In the lab, Ni0.75Au0.25 (alloy, Fm-3m) shows a saturation moment per atom of 0.32 μB (quenched solid solution, from saturation magnetisation extrapolated to 0 K). Calculations on AuNi3 (Pmmm) with revTPSS yield a net moment of 0.45 μB per atom.
With HSE03, we obtain for Cs2PbGeI6 (No. 123) a computed band gap of 1.24 eV.
Calculations on GaAlO3 (No. 8) ((100) biaxial strain, ε = +0.75%) with DFT (PBE) yield a hole mass (harmonic mean over directions) of 3.382 m_e.
Calculations on ordered Zr0.5Ti0.5Si (No. 26) (uniaxially strained by -1% along [100]) with CHGNet 0.3.0 (machine-learned potential) yield a volume of 16.5 Å³ per atom.
With DFT (LDA), we obtain for ordered Ga0.5Al0.5Sb (No. 115) (remark: without LO-TO splitting) a top optical phonon of 334 cm⁻¹.
Calculations on Sr3Ca3V5O15 (P1) with PBE+U yield a lattice constant a of 6.990 Å, a lattice constant b of 7.060 Å and a lattice constant c of 7.077 Å.
Calculations on Fe7O8 (No. 166) (uniaxially strained by -4.5% along [0001]) with DFT (r2SCAN) yield a density of states within about 0.4 eV of the Fermi level of 0.601 states/eV per atom, a spin polarisation near the Fermi level of -26.62 % and a largest spin moment on one atom of 3.848 μB.
With DFT (PBEsol), we obtain for BaHg2Si2Se7 (No. 7) (+3% biaxial strain in (001), no Poisson relaxation) a mean distance to the nearest neighbour of 2.426 Å, a shortest distance from Hg to its first shell of neighbours of 2.513 Å and a longest distance from Hg to its first shell of neighbours of 2.707 Å.
Calculations on ω-Ta (P6/mmm) with DFT (PBEsol) yield a lowest optical phonon at the zone centre (negative if imaginary) of -113.8 cm⁻¹.
With rSCAN, we obtain for Nb2VN3 (No. 187) ((0001) biaxial strain, ε = +3.6%) a computed band gap of 0.00 eV.
Calculations on ordered W0.5Mo0.5SSe (No. 187) ((0001) biaxial strain, ε = -3%) with PBE+D3(BJ) yield an energy relative to the unstrained cell of 29.46 meV/atom and a mean in-plane stress, positive in tension of -8.768 GPa.
Calculations on ordered In0.5Ga0.5BN2 (No. 38) with MACE-MPA-0 (machine-learned potential) yield a lowest optical phonon at the zone centre (negative if imaginary) of 117.5 cm⁻¹.
Calculations on TaSi3C4 (Pm) (at 3 GPa) with GFN1-xTB (tight binding) yield a density of states within about 0.2 eV of the Fermi level of 0.346 states/eV per atom.
Calculations on La2FeCoO6 (C2/c) with LAK yield a net moment of 0.50 μB per atom.
With hybrid DFT (HSE06), we obtain for K2CuBiI6 (No. 225) a computed band gap of 0.98 eV.
With PET-OMAD-S (machine-learned potential), we obtain for Ta2ZrN3 (No. 189) (remark: without LO-TO splitting) a top optical phonon of 731 cm⁻¹.